SnSi2CGe2 (Imm2, orthorhombic) | GGA-PBE | E_f 0.20 eV per atom
Ga4TeSe2S (Cm) | rVV10 | E_f -0.52 eV per atom
In4Al2As5P (P1, triclinic) | GGA-PBEsol (remark: doubtful: it includes the strain energy of another functional's geometry) | E_f -0.27 eV per atom
La2OS2 (P2_1/c, monoclinic) | PBE+D3(BJ) (remark: doubtful: it includes the strain energy of another functional's geometry) | E_f -2.88 eV per atom
GaAsP2 (Cm), sheet, 1 layer | PET-OMat-S+D3(BJ) (machine-learned potential) | E_f 0.13 eV per atom
Th-Al compound Th2Al (I4/mcm, tetragonal) | r2SCAN+SOC (remark: doubtful: it includes the strain energy of another functional's geometry) | E_f -0.28 eV per atom
Ti-Mo compound TiMo5 (P2/m, monoclinic) | GGA-PBEsol | E_f -0.10 eV per atom
L10 NiCo | GGA-PBEsol | E_f 0.00 eV per atom
Li-Au-Ga compound Li2AuGa (F-43m, cubic) | LDA (remark: doubtful: it includes the strain energy of another functional's geometry) | E_f -0.56 eV per atom
alpha-germanium selenide, 2D slab, 1-layer | SevenNet-0 (machine-learned potential) (remark: doubtful: it includes the strain energy of another functional's geometry) | E_f -0.19 eV per atom
GaAlIn4Se3S3 (Cm, monoclinic) | PBE+D3 (remark: doubtful: it includes the strain energy of another functional's geometry) | E_f -0.58 eV per atom
palladium platinum aluminum germanide (Pd2Pt2Al3Ge) (P1, triclinic) | PW91 (remark: doubtful: it includes the strain energy of another functional's geometry) | E_f -0.80 eV per atom
ordered Sn0.5Ge0.5 (R-3m, rhombohedral) | r²SCAN (remark: doubtful: it includes the strain energy of another functional's geometry) | E_f 0.13 eV per atom
Au-In-Ag-Sn compound AuIn2AgSn (Amm2, orthorhombic) | GGA-PBEsol | E_f -0.02 eV per atom
Ti3Ni3Cd2Si (Amm2) | WC (remark: doubtful: it includes the strain energy of another functional's geometry) | E_f -0.34 eV per atom
ordered Y2In2Al0.5Ga0.5N5 (P2/m, monoclinic) | vdW-DF-cx (remark: doubtful: it includes the strain energy of another functional's geometry) | E_f -1.00 eV per atom
SnSi2Ge3 (Imm2, orthorhombic) | GGA-PBE (remark: doubtful: it includes the strain energy of another functional's geometry) | E_f 0.07 eV per atom
Al6Sb2PAs3 (Cm, monoclinic) | GGA-PBE | E_f -0.38 eV per atom
In6Ga2Se5S3 (Pm) | r²SCAN (remark: doubtful: it includes the strain energy of another functional's geometry) | E_f -0.67 eV per atom
ordered In0.75Ga0.25N (Cm, monoclinic) | LDA | E_f -0.46 eV per atom
GeSb2Te4 (GST124) (R3m, rhombohedral) | PET-OMat-S (machine-learned potential) (remark: doubtful: it includes the strain energy of another functional's geometry) | E_f -0.10 eV per atom [measured: GeSb2Te4 (phase not stated): formation enthalpy = -92 kJ/mol]
ordered CdSe0.5Te0.5 (P3m1, trigonal) | GGA-PBE (remark: doubtful: it includes the strain energy of another functional's geometry) | E_f -0.52 eV per atom
Pt-Cu compound PtCu4 (Immm, orthorhombic) | LDA (remark: doubtful: it includes the strain energy of another functional's geometry) | E_f 0.00 eV per atom
ordered In0.5Al0.5P0.75As0.25 (Pmm2, orthorhombic) | MACE-MPA-0 (machine-learned potential) | E_f -0.40 eV per atom
calcium zinc oxide (Ca3ZnO4) (P-43m, cubic) | vdW-DF2 | E_f -2.88 eV per atom
ordered In0.5Ga0.5P (P3m1, trigonal) | PBEsol+D3 (remark: doubtful: it includes the strain energy of another functional's geometry) | E_f -0.27 eV per atom
tungsten vanadium oxide (W3VO8) (Cm, monoclinic) | GGA-PBE (remark: doubtful: it includes the strain energy of another functional's geometry) | E_f -1.91 eV per atom
In2GaPAs2 (Cm) | GGA-PBEsol | E_f -0.23 eV per atom
Sc3BiSeTe5 (Cm, monoclinic) | PBE+D3(BJ) | E_f -0.90 eV per atom
NiSe (P4/nmm), sheet, 1 layer | PBE+D3(BJ) (remark: doubtful) | E_f -0.05 eV per atom
L10 NiPd (P4/mmm) | PET-OMat-S (machine-learned potential) | E_f 0.02 eV per atom
Ta2O5 (tantalum pentoxide) (Cmmm, orthorhombic) | r²SCAN (remark: doubtful: it includes the strain energy of another functional's geometry) | E_f -3.10 eV per atom [measured: Ta2O5 (phase not stated): formation enthalpy = -486 kcal/mol, or -3.011 eV/atom (298 K)]